When BaZn2O3 (Immm, no. 71) is calculated with PBEsol, the CBM effective mass is 0.29 m0.
We ran LDA on ScInN2 (C2/m) and found that its CBM effective mass is 0.44 m0.